## Co$_2$Ga$_2$Sr (I4/mmm), (100)-oriented surface, 8.3 Å film
HSE06 results
largest spin moment on one atom: 1.883 μB

## Hf$_3$PTe$_3$ (P2$_1$/m), $\mathrm{v_{Te}}^{×}$ defect (3-fold site), 28-atom cell
r2SCAN results
mean outward shift of the defect site's first shell of neighbours: -0.055 Å
largest shift of a host atom: 0.092 Å

## InSiTe$_3$ (P$\bar{3}$1m), $\mathrm{B_{Si}}$ defect, 1 in 6
rVV10 results
remark: doubtful
substitution energy: 0.87 eV

## Ca3STe2 (P-3m1), neutral O interstitial, 24-atom cell, from the pure elements
MACE-MPA-0+D3(BJ) (machine-learned potential) results
remark: doubtful
defect formation energy: -1.59 eV

## As$_3$In$_6$P$_2$Sb (P2/m), $\mathrm{v_{P}}^{×}$ defect, 24-atom cell, from the pure elements
r2SCAN results
defect formation energy: -0.01 eV

## GaMoO$_4$ (I4$_1$md), (110)-oriented surface, 9.2 Å film
optB88-vdW results
density of states within about 0.2 eV of the Fermi level: 0.252 states/eV per atom
spin polarisation near the Fermi level: 17.14 %
largest spin moment on one atom: 1.135 μB

## Ga$_2$MnPd (P4/mmm), (110)-oriented surface, 3.9 Å film
HSE12s results
calculated band gap: 0.00 eV

## ordered NaIn$_{0.5}$Ga$_{0.5}$Se$_2$ (I$\bar{4}$), (100)-oriented surface, 6.7 Å film
PET-OMat-S (machine-learned potential) results
surface energy: 0.36 J/m²